DFT results

ordered NbAs0.75P0.25 [C2, no. 5], C dopant on an As site (site 2 of 2), 1 out of 12 by PBEsol (remark: doubtful: it includes the strain energy of another functional's geometry) -> energy of substitution 2.2 eV
GaInN2 [R-3m], (10-10) surface, 4.5 Å film by PET-MAD-S 1.6+D3(BJ) (machine-learned potential) -> surface energy per unit area 2.0 J/m²
ordered ZnSe0.5Te0.5(11-20) [P3m1, no. 156], d_slab = 4.2 Å by GLLB-SC -> theoretical direct band gap 4.458 eV; vs observed: bulk ZnSe0.5Te0.5 (alloy, F-43m): band gap = 2.12 eV
Ba2ZrSnO6 [P4/mmm], N substituting for O (next to 2 Zr), 1 in 24 by PBE0@PBE -> theoretical E_gap (HOMO-LUMO) 2.667 eV, cell spin magnetic moment 1 μ_B, largest local magnetic moment (spin contribution) 0.248 μ_B
beta-AlGaO3(1 0 0), d_slab = 11.5 Å by HSE06@PBE -> IP 8.1 eV
NZr [P63/mmc, no. 194] by LDA (remark: doubtful) -> mean carrier speed at the Fermi energy 4.672 10⁵ m/s
GeSiW [I4mm, no. 107], neutral Si on the Ge site, supercell of 27 atoms by PBEsol -> DOS within ~0.4 eV of EF 0.208 states/eV per atom
BiSbSeTe2 [P21/m, no. 11], freestanding sheet, N = 2 layers by HSE06@PBE -> theoretical Eg 0.8 eV
Bi2O6PbSn [R3, no. 146], La dopant on a Bi site (site 2 of 2), 1 out of 8 by LDA (remark: doubtful) -> lattice parameter c 14.40 angstrom, average bond length at the dopant site (6 nearest neighbors) 2.502 angstrom, relative change in volume per atom -1.059 %
GeN4Si2(0 1 0) [P21/m, no. 11], d_slab = 7.4 Å by r2SCAN -> CBM depth below vacuum 4.7 eV
CuPt-type In0.5Ga0.5P(11-20), d_slab = 4.0 Å by PBE0@PBE -> theoretical direct band gap 3.494 eV; vs observed: bulk In0.5Ga0.5P (R3m): band gap = 1.8 eV (spontaneously ordered sample, approximate value)
MgFeB4 [P6/mmm], Mn substituting for Mg, 1 in 4 by PBE -> energy of substitution 0.0 eV
ordered Hf0.5Ti0.5Si2 [F222, no. 22], neutral missing Si atom (10-fold site), supercell of 36 atoms by PBEsol -> mean radial displacement of the defect's first coordination shell (positive outward) -0.011 angstrom, maximum atomic displacement in the host lattice 0.052 angstrom
AsMoP(1 1 0) [Cmc21, no. 36], d_slab = 12.4 Å by PBE -> workfunction 4.9 eV
H2O2Zn [P-3m1, no. 164], freestanding sheet, N = 3 layers by PBE+D3(BJ) -> theoretical Eg 2.3 eV
ZnZr2 [I4/mmm, no. 139] by r2SCAN -> DOS within ~0.2 eV of EF 0.918 states/eV per atom, mean carrier speed at the Fermi energy 3.381 10⁵ m/s